Simulation summary

Sr₂Ni₃(101̄0) (No. 164), 3.5 Å thick by TM → net spin moment 0.3 μB per atom
Na₂UO₃ (No. 12) by DFT-HSE06 → net spin moment 0.3 μB per atom
SrV₃O₈(100) (No. 12), 4.3 Å thick by DFT-HSE06 → net spin moment 0.1 μB per atom
NpSe (Fm-3m), (001) surface, 11.4 Å film by DFT-r2SCAN (remark: doubtful: the cells may be in different spin or electronic states, so their differences needn't come from the stated change) → net spin moment 2.2 μB per atom
CoNiCu₃(110) (No. 107), 7.0 Å thick by r2SCAN+rVV10 → net spin moment 0.5 μB per atom
Ti₅Zn₄Al(101) (No. 123), 8.3 Å thick by DFT-r2SCAN → net spin moment 0.6 μB per atom
Co₂AgAl(112̄0) (No. 156), 5.4 Å thick by DFT-PBEsol → net spin moment 0.8 μB per atom
TaV₃Cr₂Co₂ (No. 107) by DFT-r2SCAN (remark: doubtful) → net spin moment 0.3 μB per atom
RbGdTe₄(100) (No. 125), 13.5 Å thick by DFT-PBEsol → net spin moment 1.2 μB per atom
TbPtP (No. 187) by DFT-HSE06 → net spin moment 2.1 μB per atom
GdCu₂Ge₂(100) (No. 139), 4.0 Å thick by DFT-HSE06 → net spin moment 1.4 μB per atom
Ca₂CrNbO₆(010) (No. 14), 8.2 Å thick by DFT-PBEsol (remark: not the ground state) → net spin moment 0.3 μB per atom
CrZn₈ (No. 139) by DFT (LDA) → net spin moment 0.4 μB per atom
Mn2AlO6, (10-10) film, about 8 Å thick (on the ordered crystal's own axes) by DFT (LDA) → net spin moment 0.6 μB per atom
YTiGe (I4/mmm), (100) surface, 4.0 Å film by DFT-r2SCAN → net spin moment 0.6 μB per atom
Fe2GeO5 (Cmcm), (001) surface, 9.4 Å film by HSE12 → net spin moment 1.0 μB per atom